Simulation summary

compound	space group	case	method	remark	result
Al5 Ni1 Pt2 Ru2(110)	P4/mmm	8.6 Å slab	DFT (PBEsol)	-	vacuum work function 4.91 eV
EuOBr	P4/nmm	(101) surface, 10.6 Å film	DFT (PBEsol)	-	average nearest-neighbor distance ⟨dNN⟩ 2.469 Å; slab thickness d between the centres of the outermost atoms 9.392 Å; shortest interatomic distance d_min 2.109 Å
Ag2 Au3 In1	Pmmn	neutral In-on-Ag antisite (InAg), 24-atom cell, μi = μi(pure element)	rMS-RPBEl	doubtful: it includes the strain energy of another functional's geometry	formation enthalpy 0.11 eV
Al1 Si2 Zr2	P1̄	-	DFT-LDA	-	density of states within about 0.4 eV of the Fermi energy 0.442 states/eV per atom
Sc3 Zr1	Pmmn	-	r2SCAN meta-GGA	-	lattice parameter a 5.134 Å; b-axis length 6.602 Å; lattice constant c 5.729 Å; calculated density 3.867 g/cm^3; average nearest-neighbor distance ⟨dNN⟩ 3.186 Å; average distance d_avg from Zr to the 12 nearest atoms 3.249 Å
Br3 Cs1 Cu1	I4/mmm	-	r2SCAN meta-GGA	-	lattice parameter a 7.449 Å; lattice constant c 11.16 Å; calculated density 4.677 g/cm^3; average nearest-neighbor distance ⟨dNN⟩ 2.637 Å; shortest interatomic distance d_min 2.309 Å
Mg3 Pd2 Pt1	P4/mmm	Li at the Pd position (LiPd), 5.56% Li substitution	r2SCAN meta-GGA	-	density of states within about 0.4 eV of the Fermi energy 0.272 states/eV per atom
H1 Mn1 Ni1 O3	Cmc2₁	Al at the Mn position (AlMn), 1 of 4 replaced	GW (G0W0 from r2SCAN)	-	calculated largest spacing between adjacent energy levels near the Fermi level 3.450 eV; calculated gap between the highest occupied and lowest unoccupied levels 3.450 eV
CdHgZn3Te5	R3m	(11-20) surface, 4.4 Å film	HSE06 hybrid DFT	-	calculated energy gap 2.73 eV
Au4 Ga1 La2 Si3	P4̄m2	-	HSE06 hybrid DFT	-	density of states within about 0.4 eV of the Fermi energy 0.284 states/eV per atom
Co4 Fe2 Mn1 Pd2	P3m1	-	r2SCAN meta-GGA	-	density of states within about 0.4 eV of the Fermi energy 0.778 states/eV per atom; spin polarisation near the Fermi level -58.14 %; largest on-site spin moment 3.196 Bohr magnetons
Al5 Fe1 Hf1	P4/mmm	Mo at the Fe position (MoFe), 1 of 4 replaced	DFT (PBEsol)	-	density of states within about 0.4 eV of the Fermi energy 0.450 states/eV per atom
Pb5 Se2 Sn2 Te5	Cm	Ga at the Sn position (GaSn) (next to 3 Se and 3 Te), 1 of 6 replaced	r2SCAN meta-GGA	-	substitution energy E_sub 0.62 eV
Pb2 S1 Se2 Sn1	Imm2	-	PET-OMAD-S (machine-learned potential)	-	ΔEf -0.50 eV atom⁻¹
As1 Ba1 Pd1(112̄0)	P6̄m2	10.8 Å slab	r2SCAN+SOC	-	calculated energy gap 0.00 eV
UV2O6	P-31m	(11-20) surface, 4.9 Å film	DFT (PBEsol)	-	average nearest-neighbor distance ⟨dNN⟩ 1.859 Å; slab thickness d between the centres of the outermost atoms 3.727 Å; shortest interatomic distance d_min 1.765 Å
Ti3TaC2N2	R-3m	(11-20) surface, 7.6 Å film	SCAN+rVV10	-	vacuum work function 3.60 eV
Co1 Ni4 Sc5	P4/mmm	-	MACE-MPA-0 (machine-learned potential)	-	ΔEf -0.47 eV atom⁻¹
In1 Nb2 Ti2	-	thin (010)-oriented layer, around 11 Å in thickness, indices relative to the ordered structure's axes, outermost In exchanged for Ga	HSE06 hybrid DFT	doubtful: the cells may be in different spin or electronic states, so their differences needn't come from the stated change	density of states within about 0.2 eV of the Fermi energy 0.503 states/eV per atom
chalcopyrite CdSiAs2	I-42d	Hf substituting for Cd, 1 in 10	MGGAC	-	total magnetic moment per cell 2 Bohr magnetons; largest on-site spin moment 0.856 Bohr magnetons
Ge2 Ni3 Sr1(101̄0)	P6₃/mmc	10.4 Å slab	HISS	-	vacuum work function 4.24 eV
CrGeO4	I41md	(110) surface, 6.6 Å film	DFT-LDA	-	net magnetization 0.33 Bohr magnetons per atom
Al1 Au3 In1(100)	P2₁/m	10.8 Å slab	r2SCAN meta-GGA	-	calculated energy gap 0.00 eV
Ge1 N8 Si3 Sn2	R3m	neutral Si monovacancy (VSi), 28-atom supercell	r2SCAN meta-GGA	doubtful	total magnetic moment per cell 4 Bohr magnetons